First-principles data

| compound | symmetry | case | theory | remark | result |
|---|---|---|---|---|---|
| ilmenite cadmium metatitanate | - | N_O center, 8.33% N | PBEsol+U | - | net magnetic moment of the simulation cell (spin only) 1 μB; max. atomic spin moment m_s 0.632 μB |
| HfTaC2 | R-3m | - | GGA-PBE | - | density of states within about 0.4 eV of the Fermi energy 0.263 states/eV per atom |
| SrPd2As2 | I4/mmm | (100) surface, 4.4 Å film | optB88-vdW | - | workfunction 4.19 eV |
| Zn2SeTe | R3m | Te_Se[0] center, 28-atom cell, from the pure elements | GGA-PBEsol | - | formation energy 0.45 eV |
| C16 Zr2Fe | - | (101) face, 8.3 Å film | GGA-PBEsol | - | workfunction 3.76 eV |
| PdAuSn8 | C222 | (010) face, 17.4 Å film | GGA-PBEsol | - | average distance from each atom to its closest neighbor 2.770 Å; film thickness measured between the outermost atomic centers 14.28 Å; shortest nearest-neighbor distance 2.723 Å |
| Ga5As4Sb | R3m | (11-20) surface, 6.2 Å film | GGA-PBE | - | valence band maximum below the vacuum level 4.92 eV |
| SnSi4C5 | I-4 | Vac_C[0] center (next to 3 Si and 1 Sn), 30-atom cell, from the pure elements | GGA-PBEsol | - | formation energy 3.24 eV |
| InGaN2 | P3m1 | (11-20) face, 8.4 Å film | revPBE+D3(BJ) | doubtful: it includes the strain energy of another functional's geometry | surface energy per unit area 1.68 J m⁻² |
| WSeTe | P63mc | two-dimensional crystal, 3 layers | DFT-LDA | doubtful | valence band maximum below the vacuum level 3.70 eV |
| diyttrium triselenide | R-3m | two-dimensional crystal, 1 layer | r²SCAN | - | electron affinity χ 4.66 eV |
| MgZnO2 | Pmn21 | - | GGA-PBE | - | a-axis length 3.302 Å; b-axis length 5.673 Å; c 5.243 Å; theoretical density 4.115 g/cm3; average distance from each atom to its closest neighbor 1.990 Å; shortest nearest-neighbor distance 1.985 Å |